DFT results

At the MACE-MPA-0+D3(BJ) (machine-learned potential) level, YBiTe3 (space group R3m) (+1.6% biaxial strain in the (0001) plane, other dimensions held) shows an energy relative to the unstrained cell of 4.122 meV/atom and a mean in-plane stress, positive in tension of 1.209 GPa.
At the rigid-ion Morse (force field) level, hexagonal gadolinium oxide (+2.4% uniaxial strain along [0001], other dimensions held) shows an energy relative to the unstrained cell of 2.611 meV/atom and a uniaxial stress, positive in tension of 2.285 GPa.
According to GGA-PBEsol, PbCdSSe (space group R3m) (+2% uniaxial strain along [0001]) has an energy relative to the unstrained cell of 1.748 meV/atom and a uniaxial stress, positive in tension of 1.183 GPa.
According to PBE+D3, CsBa2PI2 (space group P-6m2) (+3.38% shear strain between [0001] and [11-20]) has an energy relative to the unstrained cell of 1.785 meV/atom and a shear stress of 0.376 GPa.
According to PBE+D3(BJ), α-bismuth monoiodide (space group C2/m, monoclinic) (+2.4% shear strain between [010] and [100]) has an energy relative to the unstrained cell of 1.220 meV/atom and a shear stress of 0.416 GPa.
At the rev-vdW-DF2 level, GeY2Sb2Te7 (space group P3m1) (+1.5% biaxial strain in the (0001) plane) shows an energy relative to the unstrained cell of 3.058 meV/atom and a mean in-plane stress, positive in tension of 1.008 GPa.
According to GGA-PBEsol, PdNiSn2 (space group Pmc21) (+3% uniaxial strain along [010], other dimensions held) (remark: doubtful) has an energy relative to the unstrained cell of 5.500 meV/atom.
According to MACE-MPA-0 (machine-learned potential), InBSb2 (space group P3m1, trigonal) (-1.6% biaxial strain in the (11-20) plane) has an energy relative to the unstrained cell of 3.851 meV/atom and a mean in-plane stress, positive in tension of -1.491 GPa.
At the DFT-LDA level, GaB2N2As (space group Cm, monoclinic) (+2.4% biaxial strain in the (001) plane, other dimensions held) shows an energy relative to the unstrained cell of 15.95 meV/atom and a mean in-plane stress, positive in tension of 10.50 GPa.
At the GGA-PBEsol level, the tungsten molybdenum silicide W2MoSi6 (space group C222, orthorhombic) (-0.75% uniaxial strain along [100]) shows an energy relative to the unstrained cell of 0.976 meV/atom and a uniaxial stress, positive in tension of -3.090 GPa.
According to GGA-PBE, the cesium rubidium strontium chloride CsRbSr2Cl6 (space group Amm2, orthorhombic) (+1% biaxial strain in the (001) plane, other dimensions held) has an energy relative to the unstrained cell of 0.048 meV/atom and a mean in-plane stress, positive in tension of 0.436 GPa.
According to GGA-PBEsol, the barium zirconium lead oxide Ba2ZrPbO6 (space group P4/mmm, tetragonal) (-1.2% biaxial strain in the (001) plane) has an energy relative to the unstrained cell of 4.356 meV/atom and a mean in-plane stress, positive in tension of -3.953 GPa.